## tetragonal ordered NiNbSi1.5Ge0.5 in P4mm, using the Ni2Mo2Si3Ge cell parameters
r2SCAN results
average nearest-neighbour interatomic distance: 2.490 angstrom
mean Nb-site bond distance (CN = 14): 2.814 angstrom

## hexagonal SnC in P63mc
PBEsol results
V/N: 15.9 Å³/atom